Simulation summary

With PBEsol, we obtain for Rb2ThPbSeS3 (Pm) a ΔEf of -1.39 eV/atom.
Calculations on ZrTiAg2Cu2In2 (P-4m2) with r²SCAN yield a ΔEf of -0.11 eV/atom.
Calculations on ThCr2Si2-type SrCo2Si2 (I4/mmm) with PET-OMat-S (machine-learned potential) yield a ΔEf of -0.53 eV/atom.
Calculations on Pb5C3Ge2 (I-4m2) with HSE06 yield a ΔEf of 1.15 eV/atom.
With LDA, we obtain for Tl2PtBr4Cl2 (I4/mmm) (remark: doubtful: it includes the strain energy of another functional's geometry) a ΔEf of -0.85 eV/atom.
Calculations on TaNbMoSi6 (P2) with r²SCAN+SOC yield a ΔEf of -0.46 eV/atom.
Calculations on cubic spinel Zn2GeO4 with PBEsol yield a ΔEf of -1.56 eV/atom.
Calculations on Cu6SnWSe4S4 (Imm2) with PBEsol yield a ΔEf of -0.35 eV/atom.